Computed values

Calculations on the aqueous cleavage of the Si-O bond of Si(SiH3)3-OH (a cluster model of silicon) by HF (3 further explicit waters, etchant at 1 mol/L, associative path) with ωB97M-V/SMD//B3LYP-D4 (remark: this method missed its lab check) yield a relative electronic energy of the pre-reactive complex (separated reactants set to zero) of -32.0 kJ/mol, a TS1 electronic energy relative to infinitely separated reactants (Si-F bond forming, 2 H transfers) of 8.9 kJ/mol, an electronic energy ΔE of the addition intermediate referenced to the free reactants of 4.0 kJ/mol, an E_elec of transition state TS2 (Si–O cleavage with 2-fold H transfer) relative to the sum of the isolated reactant energies of 4.6 kJ/mol and an electronic energy of the post-reactive complex measured from the reactants at infinite separation of -50.9 kJ/mol.
With ωB97M-V/SMD//B3LYP-D4, we obtain for the Si–O bond-breaking reaction of the OH⁻ anion with the titanium silicate cluster Si(OH)₃-OTi(OH)₃ in water (3 further explicit waters, etchant at 1 mol/L, associative path) (remark: this method missed its lab check; includes the metal's uptake of water; the metal may hold too few waters; forms with a further bridge, which can be much lower, were left out) a relative electronic energy of the pre-reactive complex (separated reactants set to zero) of -145.4 kJ/mol, a TS1 electronic energy relative to infinitely separated reactants (Si-O bond forming, 2 H transfers) of -59.1 kJ/mol, an electronic energy ΔE of the addition intermediate referenced to the free reactants of -96.5 kJ/mol, an electronic energy ΔE of the second TS (rupture of the Si–O bond) measured from the separated reactants of -82.0 kJ/mol and an electronic energy of the post-reactive complex measured from the reactants at infinite separation of -122.2 kJ/mol.
With ωB97M-V/SMD//B3LYP-D4, we obtain for the aqueous cleavage of the Si-O bond of Si(CH3)(OH)2-OSiH3 (a cluster model of a low-k organosilicate) by H2SO4 (3 further explicit waters, etchant at 1 mol/L, its parts already together, associative path) (remark: this method missed its lab check) a relative electronic energy of the pre-reactive complex (separated reactants set to zero) of -56.3 kJ/mol, an electronic energy of the first saddle point (Si–O bond making with H transfer) relative to the separated-reactant asymptote of -8.5 kJ/mol, an electronic energy ΔE of the addition intermediate referenced to the free reactants of -16.6 kJ/mol, an electronic energy of TS2 (Si-O bond cleavage and H transfer) relative to the separated reactants of 18.7 kJ/mol and an electronic energy of the post-reactive complex measured from the reactants at infinite separation of -35.0 kJ/mol.
With ωB97M-V/SMD//B3LYP-D4, we obtain for the HF₂⁻-induced splitting of the Si–N bond of the water-solvated silicon nitride cluster Si(NHSiH₃)(OH)₂-NHSiH₃ (3 further explicit waters, etchant at 1 mol/L, associative path) (remark: this method missed its lab check) a relative electronic energy of the pre-reactive complex (separated reactants set to zero) of -55.2 kJ/mol, a ΔE‡_el (separated reactants → TS1, Si-F bond formation) of -24.3 kJ/mol, an electronic energy ΔE of the addition intermediate referenced to the free reactants of -83.6 kJ/mol, an electronic energy ΔE of the second TS (rupture of the Si–N bond) measured from the separated reactants of -70.9 kJ/mol and an electronic energy of the post-reactive complex measured from the reactants at infinite separation of -81.9 kJ/mol.
Calculations on the silicon nitride wet-etch step in which H2O cleaves the Si-N bond of the model cluster Si(NH₂)F₂-N(SiH₃)₂ in aqueous solution (3 further explicit waters, in pure water, associative path) with ωB97M-V/SMD//B3LYP-D4 (remark: this method missed its lab check) yield a relative electronic energy of the pre-reactive complex (separated reactants set to zero) of -24.9 kJ/mol, a ΔE‡_el (separated reactants → TS1, Si-O bond formation) of -19.7 kJ/mol, an electronic energy of INT1 (adduct) relative to the isolated reactants of -34.5 kJ/mol, an electronic energy of TS2 (3 H transfers) relative to the separated reactants of -18.8 kJ/mol, an electronic energy ΔE of intermediate 2 (adduct) referenced to the free reactants of -85.6 kJ/mol and an electronic energy of the third transition state (formation of the Si–O bond) with respect to the isolated reactants of -64.2 kJ/mol.
Calculations on peracetic acid-mediated oxidation of the Ge–H bond of Ge(SiH₃)F₂-H (a molecular model of SiGe) in water (3 further explicit waters, etchant at 1 mol/L, multistep oxidation) with ωB97M-V/SMD//B3LYP-D4 (remark: this method missed its lab check) yield a relative electronic energy of the pre-reactive complex (separated reactants set to zero) of -34.9 kJ/mol, an electronic energy of the first saddle point (Ge–O bond making with H transfer) relative to the separated-reactant asymptote of -19.0 kJ/mol, an electronic energy ΔE of the addition intermediate referenced to the free reactants of -19.9 kJ/mol and an electronic energy of the post-reactive complex measured from the reactants at infinite separation of -434.3 kJ/mol.
Calculations on the Si–O cleavage reaction Si(OSiH₃)₂(CH₃)–OSiH₃ + OH⁻ + N(CH₃)₄⁺ in water (cluster model of low-κ OSG) (3 further explicit waters, etchant at 1 mol/L, its parts already together, associative path) with ωB97M-V/SMD//B3LYP-D4 (remark: this method missed its lab check) yield a relative electronic energy of the pre-reactive complex (separated reactants set to zero) of -37.2 kJ/mol, a ΔE‡_el (separated reactants → TS1, Si-O bond formation) of -24.8 kJ/mol, an electronic energy ΔE of the addition intermediate referenced to the free reactants of -72.4 kJ/mol, an electronic energy ΔE of the second TS (rupture of the Si–O bond) measured from the separated reactants of -52.6 kJ/mol and an electronic energy of the post-reactive complex measured from the reactants at infinite separation of -80.7 kJ/mol.
With ωB97M-V/SMD//B3LYP-D4, we obtain for the aqueous cleavage of the Ge-Ge bond of GeH2(GeH3)-GeH3 (a cluster model of germanium) by HF with acetic acid (3 further explicit waters, etchant at 1 mol/L, its parts already together, direct path with no adduct) (remark: this method missed its lab check) a relative electronic energy of the pre-reactive complex (separated reactants set to zero) of -27.7 kJ/mol, an electronic energy of the transition state relative to the separated reactants (Ge-F forms, Ge-Ge breaks and 2 H transfers) of 112.4 kJ/mol and an electronic energy of the post-reactive complex measured from the reactants at infinite separation of -17.3 kJ/mol.
Calculations on the oxidation of the SiGe model compound SiH₂(GeH₃)–H at the Si–H bond with HO₂⁻ in aqueous solution (3 further explicit waters, etchant at 1 mol/L, multistep oxidation) with ωB97M-V/SMD//B3LYP-D4 (remark: this method missed its lab check) yield a relative electronic energy of the pre-reactive complex (separated reactants set to zero) of -19.1 kJ/mol, a ΔE‡_el (separated reactants → TS1, Si-O bond formation) of -21.0 kJ/mol, an electronic energy ΔE of the addition intermediate referenced to the free reactants of -37.2 kJ/mol and an electronic energy of the post-reactive complex measured from the reactants at infinite separation of -471.2 kJ/mol.
Calculations on the oxidation of the Si-Si bond in the silicon cluster model Si(OH)₃-SiH₃ by aqueous H₂O₂/NH₃ (3 further explicit waters, etchant at 1 mol/L, its parts already together, multistep oxidation) with ωB97M-V/SMD//B3LYP-D4 (remark: this method missed its lab check) yield a relative electronic energy of the pre-reactive complex (separated reactants set to zero) of -51.8 kJ/mol, a ΔE‡_el (separated reactants → TS1, Si-O bond formation) of -25.3 kJ/mol, an electronic energy ΔE of the addition intermediate referenced to the free reactants of -48.5 kJ/mol, an electronic energy of the second transition state relative to the separated reactants (Si-O forms, Si-Si breaks, O-O breaks and H transfer) of -15.1 kJ/mol and an electronic energy of the post-reactive complex measured from the reactants at infinite separation of -602.3 kJ/mol.
Calculations on the aqueous cleavage of the Si-Cl bond of Si(OSiH3)3-Cl (a cluster model of SiO2 with leftover Cl) by water (helped by HF) (3 further explicit waters, etchant at 1 mol/L, associative path) with ωB97M-V/SMD//B3LYP-D4 (remark: this method missed its lab check) yield a relative electronic energy of the pre-reactive complex (separated reactants set to zero) of -33.1 kJ/mol, a ΔE‡_el (separated reactants → TS1, Si-O bond formation) of -19.8 kJ/mol, an electronic energy ΔE of the addition intermediate referenced to the free reactants of -30.2 kJ/mol, an electronic energy of TS2 (Si-Cl bond cleavage and H transfer) relative to the separated reactants of -30.0 kJ/mol and an electronic energy of the post-reactive complex measured from the reactants at infinite separation of -73.9 kJ/mol.
With ωB97M-V/SMD//B3LYP-D4, we obtain for the breaking of the Si-O bond in a cluster model of SiO₂, Si(OH)₂F-OSiH₃, on reaction with F⁻ in the aqueous phase (3 further explicit waters, etchant at 1 mol/L, associative path) (remark: this method missed its lab check) a relative electronic energy of the pre-reactive complex (separated reactants set to zero) of -65.7 kJ/mol, a ΔE‡_el (separated reactants → TS1, Si-F bond formation) of -56.4 kJ/mol, an electronic energy ΔE of the addition intermediate referenced to the free reactants of -83.2 kJ/mol, an electronic energy ΔE of the second TS (rupture of the Si–O bond) measured from the separated reactants of -18.4 kJ/mol and an electronic energy of the post-reactive complex measured from the reactants at infinite separation of -73.1 kJ/mol.
Calculations on the aqueous cleavage of the Si-N bond of Si(NHSiH3)3-NH2 (a cluster model of silicon nitride) by water (helped by HF) (3 further explicit waters, etchant at 1 mol/L, associative path) with ωB97M-V/SMD//B3LYP-D4 (remark: this method missed its lab check) yield a relative electronic energy of the pre-reactive complex (separated reactants set to zero) of -66.6 kJ/mol, an electronic energy of the first saddle point (Si–O bond making with H transfer) relative to the separated-reactant asymptote of -37.4 kJ/mol, an electronic energy ΔE of the addition intermediate referenced to the free reactants of -69.4 kJ/mol, an electronic energy ΔE of the second TS (rupture of the Si–N bond) measured from the separated reactants of -61.5 kJ/mol and an electronic energy of the post-reactive complex measured from the reactants at infinite separation of -129.6 kJ/mol.
With ωB97M-V/SMD//B3LYP-D4, we obtain for water-induced B–O bond scission in aqueous B(OH)₂-OB(OH)₂ (a molecular model of B₂O₃) (3 further explicit waters, in pure water, associative path) (remark: this method missed its lab check) a relative electronic energy of the pre-reactive complex (separated reactants set to zero) of -33.7 kJ/mol, a ΔE‡_el (separated reactants → TS1, B-O bond formation) of -12.4 kJ/mol, an electronic energy of INT1 (adduct) relative to the isolated reactants of -21.8 kJ/mol, a relative electronic energy of TS2 (H transfer, separated reactants as zero) of -7.8 kJ/mol, an electronic energy ΔE of intermediate 2 (adduct) referenced to the free reactants of -8.0 kJ/mol and a third-step (H transfer) transition-state electronic energy relative to the reactants at infinite separation of 2.7 kJ/mol.
With ωB97M-V/SMD//B3LYP-D4, we obtain for the aqueous cleavage of the B-O bond of [B(OH)3-OSiH3]⁻ (a cluster model of borosilicate glass) by acid hydrolysis with H3O⁺ (3 further explicit waters, etchant at 1 mol/L, dissociative path) (remark: this method missed its lab check) a relative electronic energy of the pre-reactive complex (separated reactants set to zero) of -88.3 kJ/mol, an electronic energy of the first transition state relative to the separated reactants (B-O breaks) of -65.1 kJ/mol, an electronic energy of the intermediate relative to the separated reactants (with the bond broken and nothing in its place) of -104.4 kJ/mol, an electronic energy change from the separated reactants to the second transition state, in which a new B–O bond is formed of -69.1 kJ/mol and an electronic energy of the post-reactive complex measured from the reactants at infinite separation of -75.8 kJ/mol.
With ωB97M-V/SMD//B3LYP-D4, we obtain for water attack that cleaves the Hf–N bond of the oxidized hafnium nitride surface model Hf(OH)₃-NH₂ in an aqueous medium (3 further explicit waters, in pure water, hydrolysis) (remark: this method missed its lab check; includes the metal's uptake of water; the metal may hold too few waters) a relative electronic energy of the pre-reactive complex (separated reactants set to zero) of -170.9 kJ/mol, a classical barrier height for Hf–N bond rupture relative to separated reactants of -118.9 kJ/mol and an electronic energy of the post-reactive complex measured from the reactants at infinite separation of -163.1 kJ/mol.
With ωB97M-V/SMD//B3LYP-D4, we obtain for the aqueous cleavage of the Ga-P bond of Ga(OH)2(H2O)-PH2 (a cluster model of GaP) by OH⁻ (6 further explicit waters, etchant at 1 mol/L, hydrolysis) (remark: this method missed its lab check; includes the metal's uptake of water; the metal may hold too few waters) a relative electronic energy of the pre-reactive complex (separated reactants set to zero) of -135.2 kJ/mol, an electronic energy of the first transition state relative to the separated reactants (Ga-P breaks) of -35.9 kJ/mol, an electronic energy of the intermediate relative to the separated reactants (with the bond broken and no new group other than water on the metal) of -44.1 kJ/mol, a relative electronic energy of TS2 (H transfer, separated reactants as zero) of -38.2 kJ/mol and an electronic energy of the post-reactive complex measured from the reactants at infinite separation of -125.9 kJ/mol.
Calculations on Si nitride Si-N bond cleavage by F⁻ (Si(NH₂)₂F-NHSiH₃ cluster, water as solvent) (6 further explicit waters, etchant at 1 mol/L, associative path) with ωB97M-V/SMD//B3LYP-D4 (remark: this method missed its lab check) yield a relative electronic energy of the pre-reactive complex (separated reactants set to zero) of -47.5 kJ/mol, a ΔE‡_el (separated reactants → TS1, Si-O bond formation) of -23.0 kJ/mol, an electronic energy of INT1 (adduct) relative to the isolated reactants of -41.3 kJ/mol, an electronic energy of TS2 (2 H transfers) relative to the separated reactants of -6.3 kJ/mol, an electronic energy ΔE of intermediate 2 (adduct) referenced to the free reactants of -15.1 kJ/mol and a third-step (H transfer) transition-state electronic energy relative to the reactants at infinite separation of -13.2 kJ/mol.
With ωB97M-V/SMD//B3LYP-D4, we obtain for the aqueous cleavage of the Al-O bond of [C2H8AlO8]⁺ (SMILES O=C1[O][Al+:1](<-[OH2])(<-[OH2])(<-[OH2])(<-[OH2:2])[O]C1=O, between its mapped atoms) by water (3 further explicit waters, in pure water, water exchange) (remark: this method missed its lab check) a relative electronic energy of the pre-reactive complex (separated reactants set to zero) of -78.6 kJ/mol, a classical barrier height for Al–O bond rupture relative to separated reactants of -27.1 kJ/mol and an electronic energy of the post-reactive complex measured from the reactants at infinite separation of -77.9 kJ/mol.
With ωB97M-V/SMD//B3LYP-D4, we obtain for the wet-etch step in which HBr in water breaks the Ga-O bond of the Ga₂O₃ cluster model Ga(OH)₂(H₂O)-OGa(OH)₂(H₂O) (3 further explicit waters, etchant at 1 mol/L, its parts already together, a path on which the metal first binds the new group) (remark: this method missed its lab check; includes the metal's uptake of water; the metal may hold too few waters; forms with a further bridge, which can be much lower, were left out) a relative electronic energy of the pre-reactive complex (separated reactants set to zero) of -95.5 kJ/mol, a ΔE‡_el (separated reactants → TS1, Ga-Br bond formation) of -101.2 kJ/mol, an electronic energy ΔE of the intact-bond intermediate with a new non-aqua ligand on the metal, measured from the isolated reactants of -117.4 kJ/mol, an electronic energy ΔE of the second TS (rupture of the Ga–O bond) measured from the separated reactants of -86.8 kJ/mol and an electronic energy of the post-reactive complex measured from the reactants at infinite separation of -106.9 kJ/mol.
With ωB97M-V/SMD//B3LYP-D4, we obtain for the aqueous oxidation of the Si-Sn bond of SiF3-SnH3 (a cluster model of SiGeSn) by HO2⁻ (3 further explicit waters, etchant at 1 mol/L, multistep oxidation) (remark: this method missed its lab check) a relative electronic energy of the pre-reactive complex (separated reactants set to zero) of -32.2 kJ/mol, an electronic energy of the first saddle point (Si–O bond making with H transfer) relative to the separated-reactant asymptote of -30.5 kJ/mol, an electronic energy of INT1 (adduct) relative to the isolated reactants of -128.2 kJ/mol, an electronic energy ΔE of the second TS (rupture of the Si–Sn bond) measured from the separated reactants of -98.1 kJ/mol, a relative electronic energy of the second intermediate (bond cleaved, new group at the center, separated reactants set to zero) of -116.0 kJ/mol and an electronic energy of the third intermediate relative to the separated reactants (with the bond broken and a new group on the center) of -112.9 kJ/mol.
Calculations on H₂O₂-mediated oxidation of the silicon model compound Si(SiH₃)₃–H at the Si–H bond in aqueous solution (3 further explicit waters, etchant at 1 mol/L, multistep oxidation) with ωB97M-V/SMD//B3LYP-D4 (remark: this method missed its lab check) yield a relative electronic energy of the pre-reactive complex (separated reactants set to zero) of -22.7 kJ/mol, a TS1 electronic energy relative to infinitely separated reactants (Si-O bond forming, 2 H transfers) of 63.2 kJ/mol, an electronic energy ΔE of the addition intermediate referenced to the free reactants of 64.1 kJ/mol, an electronic energy of the second transition state relative to the separated reactants (H-O forms, Si-H breaks and O-O breaks) of 106.1 kJ/mol and an electronic energy of the post-reactive complex measured from the reactants at infinite separation of -434.1 kJ/mol.
Calculations on NH₃-facilitated water attack on cluster-modeled WO₃ (WO₂(OH)-OWO₂OH) with W-O bond rupture in an aqueous medium (3 further explicit waters, etchant at 1 mol/L, hydrolysis) with ωB97M-V/SMD//B3LYP-D4 (remark: this method missed its lab check; includes the metal's uptake of water; the metal may hold too few waters; forms with a further bridge, which can be much lower, were left out) yield a relative electronic energy of the pre-reactive complex (separated reactants set to zero) of -176.0 kJ/mol, a classical barrier height for W–O bond rupture relative to separated reactants of -114.6 kJ/mol and an electronic energy of the post-reactive complex measured from the reactants at infinite separation of -123.1 kJ/mol.
With ωB97M-V/SMD//B3LYP-D4, we obtain for the aqueous cleavage of the Zn-O bond of Zn(OH)(H2O)2-OZn(OH)(H2O)2 (a cluster model of an oxide of In, Ga, Zn or Sn, such as IGZO or ITO) by H2PO4⁻ (3 further explicit waters, etchant at 1 mol/L, a path on which the metal first binds the new group) (remark: this method missed its lab check; includes the metal's uptake of water; the metal may hold too few waters; forms with a further bridge, which can be much lower, were left out) a relative electronic energy of the pre-reactive complex (separated reactants set to zero) of -109.1 kJ/mol, a ΔE‡_el (separated reactants → TS1, Zn-O bond formation) of -95.7 kJ/mol, an electronic energy of INT1 (scissile bond intact, new group other than water bound to the metal) relative to the isolated reactants of -124.4 kJ/mol, an electronic energy of the second intermediate (bond intact, new non-water ligand on the metal) relative to separated reactants of -109.6 kJ/mol, an electronic energy of the third transition state (Zn–O bond breaking) with respect to the separated reactants of -81.8 kJ/mol and an electronic energy of the post-reactive complex measured from the reactants at infinite separation of -109.5 kJ/mol.
Calculations on Si–C bond cleavage by aqueous HF₂⁻ in the low-k organosilicate cluster model SiF₃-CH₃ (no further explicit waters, etchant at 1 mol/L, associative path) with ωB97M-V/SMD//B3LYP-D4 (remark: this method missed its lab check; with so few waters the separated reactants lie too high, so the etchant seems too reactive) yield a relative electronic energy of the pre-reactive complex (separated reactants set to zero) of -5.4 kJ/mol, an electronic energy ΔE of the addition intermediate referenced to the free reactants of -53.0 kJ/mol, an electronic energy of the second transition state relative to the separated reactants (Si-F forms, Si-C breaks and H transfer) of 63.0 kJ/mol and an electronic energy of the post-reactive complex measured from the reactants at infinite separation of -174.2 kJ/mol.
With ωB97M-V/SMD//B3LYP-D4, we obtain for water-induced Ge–O bond scission in aqueous Ge(OH)₃-OGe(OH)₃ (a molecular model of GeO₂) (3 further explicit waters, in pure water, associative path) (remark: this method missed its lab check) a relative electronic energy of the pre-reactive complex (separated reactants set to zero) of -64.7 kJ/mol, a ΔE‡_el (separated reactants → TS1, Ge-O bond formation) of -41.0 kJ/mol, an electronic energy of INT1 (adduct) relative to the isolated reactants of -43.8 kJ/mol, a relative electronic energy of TS2 (H transfer, separated reactants as zero) of -21.7 kJ/mol, an electronic energy ΔE of intermediate 2 (adduct) referenced to the free reactants of -23.7 kJ/mol and a third-step (H transfer) transition-state electronic energy relative to the reactants at infinite separation of -15.2 kJ/mol.
With ωB97M-V/SMD//B3LYP-D4, we obtain for the aqueous cleavage of the Si-O bond of SiF3-OSiH3 (a cluster model of SiO2) by HF (3 further explicit waters, etchant at 1 mol/L, associative path) (remark: this method missed its lab check) a relative electronic energy of the pre-reactive complex (separated reactants set to zero) of -26.2 kJ/mol, a TS1 electronic energy relative to infinitely separated reactants (Si-F bond forming, 2 H transfers) of -21.3 kJ/mol, an electronic energy of INT1 (adduct) relative to the isolated reactants of -61.4 kJ/mol, an electronic energy of the second transition state relative to the separated reactants (Si-O forms and H transfer) of -42.2 kJ/mol, an electronic energy ΔE of intermediate 2 (adduct) referenced to the free reactants of -59.2 kJ/mol and a third-step (H transfer) transition-state electronic energy relative to the reactants at infinite separation of -58.1 kJ/mol.
With ωB97M-V/SMD//B3LYP-D4, we obtain for Ga-O bond breaking by HF₂⁻(aq) in Ga₂O₃ modeled as a GaF₂(H₂O)-OGa(OH)₂(H₂O) cluster (3 further explicit waters, etchant at 1 mol/L, a path on which the metal first binds the new group) (remark: this method missed its lab check; includes the metal's uptake of water; the metal may hold too few waters; forms with a further bridge, which can be much lower, were left out) a relative electronic energy of the pre-reactive complex (separated reactants set to zero) of -85.9 kJ/mol, an electronic energy of the first saddle point (Ga–F bond making with H transfer) relative to the separated-reactant asymptote of -78.1 kJ/mol, an electronic energy of INT1 (scissile bond intact, new group other than water bound to the metal) relative to the isolated reactants of -129.4 kJ/mol, an electronic energy change from the separated reactants to the second transition state, in which a new Ga–F bond is formed of -101.9 kJ/mol, an electronic energy of the second intermediate (bond intact, new non-water ligand on the metal) relative to separated reactants of -149.7 kJ/mol and an electronic energy of the third transition state (Ga–O bond breaking) with respect to the separated reactants of -109.1 kJ/mol.
Calculations on the aqueous cleavage of the Si-O bond of Si(CH3)3-OSiH3 (a cluster model of a low-k organosilicate) by F⁻ with NH4⁺ (3 further explicit waters, etchant at 1 mol/L, its parts already together, associative path) with ωB97M-V/SMD//B3LYP-D4 (remark: this method missed its lab check) yield a relative electronic energy of the pre-reactive complex (separated reactants set to zero) of -29.4 kJ/mol, a ΔE‡_el (separated reactants → TS1, Si-F bond formation) of 17.0 kJ/mol, an electronic energy ΔE of the addition intermediate referenced to the free reactants of 9.4 kJ/mol, an electronic energy ΔE of the second TS (rupture of the Si–O bond) measured from the separated reactants of 19.8 kJ/mol and an electronic energy of the post-reactive complex measured from the reactants at infinite separation of -3.7 kJ/mol.
Calculations on the attack of two HF molecules in water that cleaves the Si–O bond of Si(OH)₂F-OSi(OH)₃ (a molecular model of SiO₂) (3 further explicit waters, etchant at 1 mol/L, its parts already together, associative path) with ωB97M-V/SMD//B3LYP-D4 (remark: this method missed its lab check) yield a relative electronic energy of the pre-reactive complex (separated reactants set to zero) of -57.7 kJ/mol, an electronic energy of the first saddle point (Si–F bond making with H transfer) relative to the separated-reactant asymptote of -32.9 kJ/mol, an electronic energy of INT1 (adduct) relative to the isolated reactants of -57.1 kJ/mol, a relative electronic energy of TS2 (H transfer, separated reactants as zero) of -39.4 kJ/mol, an electronic energy ΔE of intermediate 2 (adduct) referenced to the free reactants of -42.5 kJ/mol and an electronic energy of the third transition state (Si–O bond breaking) with respect to the separated reactants of -39.8 kJ/mol.
Calculations on the cleavage of the Ge-H bond in GeH(GeH₃)₂-H (Ge cluster model) by aqueous HF₂⁻ (2 further explicit waters, etchant at 1 mol/L, direct path with no adduct) with ωB97M-V/SMD//B3LYP-D4 (remark: this method missed its lab check) yield a relative electronic energy of the pre-reactive complex (separated reactants set to zero) of -19.8 kJ/mol, an electronic energy of the transition state relative to the separated reactants (Ge-F forms, Ge-H breaks and H transfer) of 91.4 kJ/mol and an electronic energy of the post-reactive complex measured from the reactants at infinite separation of -10.5 kJ/mol.
Calculations on the aqueous oxidation of the Si-Si bond of Si(OSiH3)3-SiH3 (a cluster model of silicon under its native oxide) by HO2⁻ (3 further explicit waters, etchant at 1 mol/L, multistep oxidation) with ωB97M-V/SMD//B3LYP-D4 (remark: this method missed its lab check) yield a relative electronic energy of the pre-reactive complex (separated reactants set to zero) of -31.1 kJ/mol, an electronic energy ΔE of the addition intermediate referenced to the free reactants of -81.9 kJ/mol, an electronic energy of the second transition state relative to the separated reactants (Si-O forms, Si-Si breaks, O-O breaks and H transfer) of -45.4 kJ/mol and an electronic energy of the post-reactive complex measured from the reactants at infinite separation of -620.3 kJ/mol.